{"formula": "TiNbC2", "sg": "R-3m", "case": "neutral Nb vacancy, 28-atom cell, from the pure elements", "xc": "MACE-MPA-0 (machine-learned potential)", "E_f [eV]": 5.96}